Calculated properties

When rocksalt indium phosphide(0 0 1) surface (10.9 Å film) is calculated with DFT-r2SCAN, the vacuum work function is 4.77 eV. When InP (zincblende, F-43m) is measured, the work function is 4.65 eV (5e+15 carriers per cm³, 300 K, n-type, photoemission).